Q: What does r²SCAN ΔSCF on r²SCAN+rVV10 geometries give for a Hf atom (bonded to 3 N and C, and to 3 W of the surface) of intact adsorbed HfCp(NMe2)3 on W(110) (clean surface) (coverage = 0.88/nm2) (remark: its lab check passed, but had no case like this; partly dissociated, with a bond stretched by over 18%; its calibration, in a metal, may not carry over; less sure for a transition metal in a compound)?
A: The E_B(Hf 4f7/2) (E_F = 0, calibrated to one experimental line) is 14.99 eV.

Q: What does PBE0-D3(BJ)/SMD//B3LYP-D4 give for aqueous HF/H₃O⁺ cleavage of the B-N bond of the B(NH₂)₂-NHB(NH₂)₂ cluster, a model of boron nitride (3 extra explicit H2O, [preassociated etchant] = 1 M, associative mechanism) (remark: this method missed its lab check)?
A: The G_rel of the reactant complex (RC) at 25 °C, with the infinitely separated reactants set to zero is -46.6 kJ mol⁻¹, the Gibbs free energy of the first transition state (B-F bond formation) relative to the separated reactants at 25 °C is -15.1 kJ mol⁻¹, the Gibbs free energy of the first intermediate (adduct) relative to the separated reactants at 25 °C is -70.8 kJ mol⁻¹, the G_rel of the 2nd TS (H transfer, 25 °C, reference: reactants at infinite separation) is -68.9 kJ mol⁻¹, the Gibbs free energy of the second intermediate (adduct) relative to the separated reactants at 25 °C is -104.5 kJ mol⁻¹ and the Int3 adduct free energy vs. free reactants (25 °C) is -61.0 kJ mol⁻¹.

Q: What does r²SCAN+rVV10 give for a gain peak (mostly the umbrella of CH3 bonded to Si) in the infrared difference spectrum (after less before, reacting groups only, field normal to the surface, 20 cm-1 line width) of the step SiH3CH3(g) → SiH2CH3* + H* (at neighbouring atoms of two dimers in one row (bare Si and bare Ge)) on clean Si(001)-(2×1) surface (in-plane cell area of 2.4 nm²) (remark: not checked against measurements; the product may have lower forms)?
A: The increase in infrared intensity per cell (equivalent single line of the same height) is 2.1 km/mol.

Task: estimate the DFT-HSE06 result for an adatom of Y on free-standing monolayer 1T-PtSe2 (remark: such values missed their lab check).
Answer: (2+/1+) thermodynamic transition level above the valence band edge -0.25 eV, (2+/1+) thermodynamic transition level below the conduction band edge 2.23 eV and defect level ε(+2/+1) with respect to the vacuum level -6.39 eV

Q: What does DFT-HSE06 give for the point defect La_Ca in fluorite CaF₂ (M_tot = 0 μ_B at q = -1, M_tot = 1 μ_B at q = -2) (remark: a lower electronic state was found; such energies were too low in their lab check)?
A: The optical ionization energy (vertical) for electron detrapping from charge -2 is 1.25 eV and the vertical emission energy for radiative capture of a hole by the defect in charge state -2 is 8.19 eV.

Q: What does DFT-PBEsol give for the band of the symmetric C-H stretch of CH3 bonded to C (mixed with the symmetric C-H stretch of CH2 bonded to two C; one mode per cell) at the reacting site after the step O-H* + Si(nPr)Cl3 → O-Si(nPr)Cl2* + HCl on hydroxyl-terminated monoclinic HfO₂(-111) with 2.3 terminal and 2.3 bridged OH per nm² (in-plane cell area of 1.3 nm²) (remark: not checked against measurements; the product may have lower forms)?
A: The per-cell infrared absorption intensity for light polarized normal to the surface is 20 km/mol.

Q: What does rev-vdW-DF2 give for an ordered monolayer of the thiol C6H6S (R-SH → RS* + ½ H2, R = phenyl) on bare β-Mo₂N-type tetragonal W₂N(001) (3.64 molecules per square nanometre, with 2 in the computational cell) (remark: this kind of calculation missed its lab check; such changes were mostly too negative; a ring has leant over, and binds through its carbons)?
A: The ΔΦ is -1.06 eV.

Task: estimate the DFT-r2SCAN result for the (N_O–N_O) defect complex in baddeleyite (ZrO₂) (charge +1, at a 3-fold site of O, C1 symmetry, local vibrational mode: the only one, mainly a stretch of N-N) (remark: its lab check passed, but had no case like this).
Answer: harmonic wavenumber shift Δν for double ¹⁵N-for-¹⁴N substitution of the defect's two nitrogen atoms -38.3 cm⁻¹

Task: estimate the r²SCAN+rVV10 result for one Cl atom on free-standing graphene with a divacancy whose 4 rim atoms each carry one H (where it lands).
Answer: highest harmonic normal-mode frequency of the guest with all host atoms fixed 270 cm⁻¹, harmonic vib. freq. of the guest (2nd highest, frozen host) 130 cm⁻¹ and 3rd highest harmonic vibrational frequency of the guest (sheet fixed) 125 cm⁻¹

Task: estimate the DFT-HSE06 result for the point defect Auᵢ in rutile GeO₂ (remark: a lower state may be missing; spin-orbit coupling matters here, and is left out; less sure for a partly filled d or f shell; the host's gap may be too narrow; this method missed its lab check).
Answer: (4+/3+) thermodynamic transition level above the valence band edge 0.68 eV, (4+/3+) thermodynamic transition level below the conduction band edge 3.09 eV, (3+/2+) thermodynamic transition level above the valence band edge 1.19 eV, (3+/2+) thermodynamic transition level below the conduction band edge 2.59 eV, (2+/1+) thermodynamic transition level above the valence band edge 2.11 eV and (2+/1+) thermodynamic transition level below the conduction band edge 1.66 eV

Task: estimate the ωB97X-D3(BJ) result for the gas-phase insertion TS for SiF₄ + GeH₂ → GeH₂FSiF₃ (along the singlet reaction coordinate).
Answer: abs(ν_imag) 115 cm⁻¹ and total Hirshfeld charge of the reactant 1 fragment -0.23 e

Task: estimate the r²SCAN+rVV10 result for the etch step (*O)SiF3 + HF(g) + H2O(g) → *OH + H2O(g) + SiF4(g) (HF breaking the last Si-O back bond, with H2O as the proton's relay; once the site has reacted with 2 HF) on α-cristobalite SiO₂(101) with 4.9 NH₂ per nm² (simulation cell of 1.63 nm²) (remark: this method missed its lab check on barriers; a higher saddle may lie on the way; a lower path may exist; the saddle covers only a later part of the step; the saddle covers only part of the step; the surface is metastable, as it has a lower form).
Answer: energy barrier for the back reaction from the adsorbed product complex 0.28 eV

Q: What does HSE06 ΔSCF on r²SCAN geometries give for an O atom (neighbours In at 2.06 Å (which has 5 O), In at 2.09 Å (4 O), In at 2.14 Å (6 O); 3.53 Å from the defect) at an O vacancy (charge +2; the missing O was bonded to 3 In; nearest metals In at 2.5 Å, In at 2.6 Å, In at 2.9 Å, Ga at 3.1 Å and In at 3.2 Å) in In-Ga-O in the amorphous phase (In:Ga at. ratio 3:1) (remark: not checked against measurements; a learned potential made the glass; includes a lasting rearrangement of the glass; without the cell's charged background, about 0.2 eV higher per unit of positive charge)?
A: The core-electron binding energy shift ΔCEBE of O 1s from the O mean in the defect-free film is 0.35 eV.

Q: What does r²SCAN+rVV10 give for the band of the N-H stretch of hydrogen-bonded NH bonded to three Ti (2 modes per cell) at the reacting site after the step N-H* + MoO2Cl2 → N-MoO2Cl* + HCl on TiN(111) terminated by a full monolayer of NH on the next-layer N sites (in-plane cell area of 0.9 nm²) (remark: such values missed their lab check in r2SCAN+rVV10; an idealized termination; the product may have lower forms)?
A: The harmonic band position averaged over modes with intensities as weights is 3447 cm⁻¹ and the harmonic frequency ω of the deuterated analog (D for H) is 2521 cm⁻¹.

Q: What does r²SCAN ΔSCF on HSE06 geometries give for an O atom (bonded to 4 Hf at 2.08 to 2.42 Å; 2.1 Å from the defect's centre; 5.3 Å into the monoclinic HfO2 from the interface) at an O vacancy (charge +2; 5.9 Å into the monoclinic HfO2 from the interface) in a stack of m-HfO₂(001) on a-SiO₂ (remark: atoms' shifts narrowly missed their lab check; one small model of the interface)?
A: The ΔBE of O 1s (reference: mean line inside monoclinic HfO₂, defect absent) is 1.20 eV.

Q: What does binary-encounter-Bethe (BEB) theory on G0W0 levels//ωB97X-D3(BJ) give for gaseous SeO2Br (name: bromodioxoselenium) (remark: not checked against measurements)?
A: The Maxwellian EII rate coefficient at kT_e = 2 eV is 1.6e-16 m³/s, the Maxwellian EII rate coefficient at kT_e = 3 eV is 1.6e-15 m³/s, the Maxwellian EII rate coefficient at kT_e = 5 eV is 1.2e-14 m³/s and the Maxwellian EII rate coefficient at kT_e = 10 eV is 6.7e-14 m³/s.

Q: What does rev-vdW-DF2 give for an ordered monolayer of the phosphonic acid C12H27O3P (R-PO(OH)2 → RPO3H* + ½ H2, R = dodecyl) on clean (100) facet of ZrN (3.82 molecules per square nanometre, with 2 in the computational cell) (remark: this kind of calculation missed its lab check; such tilts were far too large)?
A: The average chain tilt angle with respect to the surface normal is 49 deg.

Task: estimate the rev-vdW-DF2 with spin-orbit coupling result for an antiparallel bilayer of GaSe-type AlS in AbbA BaaB stacking (sites lettered from the bottom, anions in capitals) (remark: not checked against measurements).
Answer: vacuum-aligned VBM (upper-side vacuum as zero, at 0.27 of the Γ-to-K path) -6.213 eV, layer 1 character of the valence-band maximum (bottom layer = 1) 50 %, layer 2 character of the valence-band maximum (bottom layer = 1) 50 %, M-valley conduction band edge E_c relative to the vacuum level on the upper side -4.420 eV, contribution of layer 1 from the bottom to the conduction band minimum 50 % and contribution of layer 2 from the bottom to the conduction band minimum 50 %

Task: estimate the DFT-HSE06 result for interstitial H near the interface of SiO2 on Si(110) (1.3 Å into the amorphous SiO2 from interface 1, bonded to 2 Si at charge +1, bonded to 1 Si at charge -1) (remark: one site in one model; shallow levels aren't counted; its rebonding leaves an atom further out short of a bond; its depth differs with its charge).
Answer: preferred charge state for a Fermi level at the Si valence-band edge 1 e and q at E_F = E_CBM of Si -1 e

Q: What does rev-vdW-DF2 give for an ordered monolayer of the amine C10H6F17N (R-NH2 → RNH2*, R = 1H,1H,2H,2H-perfluorodecyl) on unmodified platinum (111) (3.75 molecules per square nanometre, with 1 in the computational cell) (remark: this kind of calculation missed its lab check; such tilts were far too large)?
A: The cant angle of the chains from the surface normal is 29 deg.

Task: estimate the ωB97M-V/C-PCM//B3LYP-D4 result for the aqueous cleavage of the Si-O bond of Si(OSiH3)(OH)2-OSiH3 (a cluster model of SiO2) by acid hydrolysis with H3O⁺ (2 further explicit waters, etchant at 1 mol/L, associative path) (remark: this method missed its lab check; the change with temperature is unreliable; probably too high, as the hydronium must stay beside the bond).
Answer: log10 of the per-bond transition state theory rate in s⁻¹ at 80 °C in 1 M etchant -0.7 and log10 of the per-bond transition state theory rate in s⁻¹ at 160 °C in 1 M etchant 0.1

Q: What does rev-vdW-DF2 give for gaseous GaC13H27O2 in the saturated vapor over solid Ga2(C5H9O2)2(C4H9)4 (C5H9O2 has SMILES [O-]CC1CCCO1, C4H9 has SMILES [CH2-]C(C)C) (molecular crystal, space group P-1, 1 formula unit per primitive cell, hypothetical packing copied from the Al analogue) (remark: this method missed its lab check on differences between like compounds; melting and decomposition are ignored; this method overstates metal-organics' vapor pressures, on average over tenfold; this functional's sublimation energies depend on the pseudopotentials)?
A: The mole fraction in the saturated vapor at a total pressure of 1 Torr is 0.074.

Q: What does LAK ΔSCF on r²SCAN geometries give for an O atom (neighbours In at 2.06 Å (which has 6 O), In at 2.09 Å (6 O), In at 2.16 Å (6 O); 3.84 Å from the defect) at an O vacancy holding one H (charge -1; as H on metal; the missing O was bonded to 1 In and 3 Zn; nearest metals In at 1.6 Å, Zn at 2.0 Å, Zn at 2.0 Å, Zn at 2.2 Å and Zn at 3.1 Å) in a-InGaZnO (In:Ga:Zn = 2:1:3) (remark: not checked against measurements; a learned potential made the glass; it may ionize in a larger cell; metals trap two of the electrons, and in HSE06 such forms are almost never as stable as charge +1; without the cell's charged background, about 0.2 eV higher per unit of positive charge)?
A: The core-electron binding energy shift ΔCEBE of O 1s from the O mean in the defect-free film is -0.96 eV.

Task: estimate the DFT-r2SCAN result for an O atom (bonded to 1 In and 3 Zn at 1.97 to 2.44 Å) in amorphous In-Zn oxide (In:Zn = 1:2) (defect-free, quenched sample 3) (remark: such values missed their lab check; a learned potential made the glass).
Answer: ¹⁷O quadrupole coupling C_Q (eQV_zz/h) 2.68 MHz and EFG asymmetry parameter η 0.49

Q: What does rev-vdW-DF2 give for NH2NH adsorbed on Ir(111) precovered with 1.9 (EtCp) per nm² (1.61 nm² cell) (remark: this method missed its lab check on clean surfaces; the clean surface's cell may differ in width)?
A: The coverage-induced change in adsorption energy from the clean surface (positive if weaker) is 0.52 eV.

Q: What does r²SCAN+rVV10+SOC give for Cl_Se + Cl_Se (top–bottom nearest neighbors) in WSe₂ (2H, free-standing monolayer) (remark: such values missed their lab check)?
A: The (2+/1+) thermodynamic transition level above the valence band edge is -0.12 eV, the (2+/1+) thermodynamic transition level below the conduction band edge is 1.53 eV, the defect level ε(+2/+1) with respect to the vacuum level is -5.21 eV, the (1+/0) thermodynamic transition level above the valence band edge is 0.41 eV, the (1+/0) thermodynamic transition level below the conduction band edge is 1.01 eV and the defect level ε(+1/0) with respect to the vacuum level is -4.68 eV.

Q: What does r²SCAN with HSE06 band edges + a hydrogenic model with r²SCAN's band mass give for the point defect Liᵢ in cubic indium aluminum arsenide InAl₃As₄ (space group #215) (chemically ordered alloy, growth conditions giving the lowest formation energy, Δμ(Li) = -0.92 eV with respect to elemental Li) (remark: a lower state may be missing; not checked against measurements)?
A: The energy of formation for net charge 0 with the electron chemical potential at the VBM is 1.48 eV.

Task: estimate the r²SCAN on HSE06 geometries result for the (C_Si–Cᵢ) defect complex in 4H-SiC (space group #186) (4H polytype, charge +1, spin 1/2, on the quasi-cubic site of Si, about Cs symmetry, nucleus: C with 3 C at 1.40 to 1.52 Å, part of the defect and with the most spin).
Answer: spin density integrated over the atom's Voronoi cell 0.604 electrons

Q: What does DFT-r2SCAN give for an In atom (bonded to 5 O and 1 H; to 5 O without the defect; 1.98 Å from the defect) at interstitial H (charge -1; as H on metal; nearest metals Zn at 1.7 Å, In at 2.0 Å, Zn at 2.5 Å, Zn at 3.2 Å and In at 3.3 Å) in amorphous In-Zn oxide (In:Zn = 5:1) (remark: such values missed their lab check, which had only other elements; a learned potential made the glass; usually not the lowest form at this charge)?
A: The ¹¹⁵In quadrupole coupling C_Q (eQV_zz/h) is -130 MHz and the EFG asymmetry parameter η is 0.23.

Q: What does RPBE//rev-vdW-DF2 give for (CH₃)₂NNH₂ adsorbed on Mo(110) with an F precoverage of 10.7 nm⁻² (in-plane cell area 1.12 nm²) (remark: the same calculation in rev-vdW-DF2 missed its lab check on clean surfaces; the layer rearranges into a higher form than its reference, and a lower one may exist; the layer has a lower arrangement that the search missed)?
A: The adsorption energy (negative values indicate binding) is -0.81 eV and the coverage-induced change in adsorption energy from the clean surface (positive if weaker) is -0.20 eV.

Q: What does RPBE give for hexagonal Zr (space group #194) (under (0001)[1-100] shear, all other stress components relaxed)?
A: The true shear stress at a shear strain of 17.5% is 3.19 GPa and the true shear stress at a shear strain of 21% is 1.97 GPa.

Task: estimate the RPBE result for the Pd atom at the [1-100]-axis symmetric tilt grain boundary on the (11-21) plane of hcp Ru (one solute per 0.84 nm² of boundary area) (remark: only its sign in r2SCAN was checked against measurements).
Answer: Δ(2γ_int) per solute atom in the Rice-Wang model, solute in the as-cleaved position (negative = embrittling) -1.16 eV